crystal; symmetry; functional; result
monoclinic Rb2Pb2Te2S; C2/m; r2SCAN+rVV10; "principal EFG component Vzz at the Rb site 5.11 ×10²¹ V/m²; Rb-site field-gradient asymmetry parameter 0.66; magnitude of e²qQ/h at the Rb site 16.5 MHz; highest zero-field quadrupole resonance frequency of the Rb nuclei 8.84 MHz; principal EFG component Vzz at the Pb site 12.3 ×10²¹ V/m²; Pb-site field-gradient asymmetry parameter 0.75"
orthorhombic Nb12RuAl3; Pmmm; r2SCAN; "shortest Nb–Nb bond length 2.47 Å; distance between the nearest niobium and ruthenium atoms 2.85 Å; distance between the nearest niobium and aluminum atoms 2.87 Å"
Sr4YIn5; P4/mmm; r2SCAN; "Re(ε) at 633 nm -7.2; imaginary part of the relative permittivity at 633 nm 15"
Cu2ZrTeSe2; C2/m; r2SCAN; "B/G 2.10; longitudinal elastic wave velocity (vl) 3.79 km/s; transverse speed of sound 2.05 km/s; average elastic wave velocity vm 2.28 km/s; ΘD 242 K; κ_min 0.55 W m-1 K-1"
monoclinic FrTi2Cl7; P21/m; HSE06; largest absolute integrated magnetization in any Ti atomic sphere 0.78 μB
orthorhombic Zr2TiNiIr2Al3; Amm2; r2SCAN; bulk modulus 170 GPa
tetragonal K4AtO5; I4; r2SCAN; basal-plane hole effective mass 13 m₀
monoclinic K2PuO2F4; C2/m; r2SCAN; "Nv at room temperature 2.3e+21 per cm³; energy separation to the next valence band of the same spin 0.30 eV; energy spacing ΔE between the α- and β-spin valence-band tops 0.93 eV"
monoclinic Hf2TiTe4; C2/m; r2SCAN+rVV10; "per-atom electron population of the occupied Te(5p) states 4.4; normalized first moment of the occupied Te 5p projected density of states about EF -3.76 eV"
hexagonal Y3Mg3CuGaAl; P-6; r2SCAN; "bare Drude plasma energy 3.04 eV; minimum principal-axis bare plasma energy ħω_p,min 1.85 eV; ħω of the lowest plasmon 12.68 eV; −ε′/ε″ (633 nm) 0.33; opaque-surface solar absorptance α_sol 39 %; light transmittance τv of a 10 nm layer 25 %"
monoclinic Au3Sb2F18; P21/c; r2SCAN+rVV10; "electron effective mass me* along the b direction 10 m₀; electron effective mass me* along the c direction 12 m₀"
triclinic C15H10Cl2O; P-1; r2SCAN+rVV10; formation energy -0.07 eV atom⁻¹
triclinic C26H28N6; P-1; r2SCAN+rVV10; electron band mass 4.80 m₀
rhombohedral Y6AtO12; R-3; r2SCAN; "distance between the nearest astatine and oxygen atoms 2.09 Å; distance between the nearest yttrium and oxygen atoms 2.21 Å"
SrAu4Ge2; C2/m; r2SCAN; "width of the energy range where the principal components of Re ε differ in sign 0.00 eV; mean imaginary part of the interband dielectric function from 800 to 2500 nm 29"
tetragonal ScTa2Ir9; P4/mmm; r2SCAN; D(EF) 0.52 per eV per atom
C8H5CrNO3; P21/c; r2SCAN+rVV10; electron band mass 8.60 m₀
monoclinic Gd4Ni6Al23; C2/m; r2SCAN; largest magnetic moment from the spin density integrated over an atomic sphere 7.14 μB
orthorhombic CaMgGa6; Pmm2; r2SCAN; mean atomic volume 19.7 A^3/atom
monoclinic Ca2PtSi2; C2/m; r2SCAN; "per-atom electron population of the occupied Pt(5d) states 9.2; normalized first moment of the occupied Pt 5d projected density of states about EF -3.90 eV; per-atom electron population of the occupied Si(3p) states 3.4; normalized first moment of the occupied Si 3p projected density of states about EF -2.96 eV"
cubic Cu2MgMn3O8; P4332; r2SCAN+U; "∂Eg/∂p 11.4 meV/GPa; theoretical hydrostatic deformation potential of the gap (dE_g/dlnV) -1.92 eV; theoretical aV (lowest direct gap) -1.93 eV; slope of ln(magnetic moment) vs. ln(volume) 0.91; bulk modulus B 168 GPa"
orthorhombic K5NaO2Br2; Amm2; r2SCAN+rVV10; "mean K Bader volume 21.6 Å³; mean Na Bader volume 11.6 Å³; mean O Bader volume 22.0 Å³; mean Br Bader volume 46.9 Å³"
triclinic C20H26N4O6S2; P-1; r2SCAN+rVV10; "E above hull 238 meV atom⁻¹; cohesive energy of the solid 4.66 eV atom⁻¹; mass per unit volume 1.45 g/cc"
orthorhombic SrYAgTeSe2; Cmcm; HSE06; "theoretical direct gap Eg^dir 1.80 eV; bandgap calculated with spin–orbit coupling (SOC) 1.60 eV; theoretical smallest direct gap including spin–orbit coupling (SOC) 1.67 eV"